Computed values

Mg2Cu3Si (space group R-3m) was studied in r²SCAN, where its electronic DOS in a window of about ±0.2 eV centered on the Fermi energy equals 0.239 states/eV per atom.
Ir2 S1 Se1 Sn2 (space group Pc) ((010) biaxial strain, ε = +1.2%) was studied in GGA-PBEsol, where its m_e* equals 2.01 m_0.
Au2 In1 Sb1 (space group P2_1/m) (P21/m-type order, 60% pairs of dissimilar atoms) was studied in GGA-PBEsol (remark: doubtful), where its energy relative to the Pm ordering equals 5.047 meV/atom.
Al4 Ni3 Ru1 (space group P4/mmm) was studied in r²SCAN, where its ΔE_f equals -0.7 eV per atom.